First-principles data

With r²SCAN+rVV10, we obtain for CdAl4Sb4S [R3m] a shear modulus of 29 GPa and a Young's modulus of 74 GPa.

With r2SCAN meta-GGA, we obtain for Mo3B2 [P4/mbm, tetragonal] an energy of formation of -0.40 eV per atom.

Calculations on Ba2CdAs2 [Cmc21, orthorhombic] with HSE06+D3 yield a calculated band gap of 1.18 eV.

With r2SCAN meta-GGA, we obtain for CoNi3Si4 [P21/m, monoclinic] a shear modulus of 90 GPa and a Young's modulus of 234 GPa.

With diffusion Monte Carlo on cohesion (with LDA's fixed nodes, against r²SCAN), we obtain for rhombohedral Ca3SiO5 a correction by diffusion Monte Carlo to the cohesive energy of -0.10 eV per atom.

Calculations on Ni18MnO20 [I4/mmm, tetragonal] with r²SCAN+U yield a density of 6.52 g/cm³ and an energy above competing phases of 6 meV/atom.

Calculations on the (001) surface of TiGe [Pnma] with DFT (PBEsol) yield a surface energy of 1.50 J/m².

Calculations on Fe2(C2O4)(HPO4)2·2H2O [P-1, triclinic] with r²SCAN+U+rVV10 yield a largest atomic moment of 3.98 μB, a magnetisation of 0.00 T and a lead of parallel spins over the best other order of -14 meV per magnetic atom.

Calculations on Na2MgSiO4 [Pc, monoclinic] with r2SCAN meta-GGA yield an energy of formation of -2.67 eV per atom.

With a photovoltaic cell's simulation (drift-diffusion, with HSE06's gap and AMSET on r²SCAN's bands), we obtain for MgBeSi2P4 [I-4, tetragonal] a cell efficiency under the lamp of 8.9 %, a fill factor under the lamp of 74 %, a short-circuit current per watt under the lamp of 141 mA/W and an open-circuit voltage under the lamp of 0.86 V.

Calculations on perovskite CsCaH3 [Pm-3m, cubic] with r2SCAN meta-GGA yield a shear modulus of 21 GPa and a Young's modulus of 49 GPa.

Calculations on CaMg4Au [Pmma, orthorhombic] with r2SCAN meta-GGA yield a density of 3.86 g/cm³, an energy above competing phases of 14 meV/atom, a cohesive energy of 2.40 eV/atom and a states at Fermi level of 0.39 per eV per atom.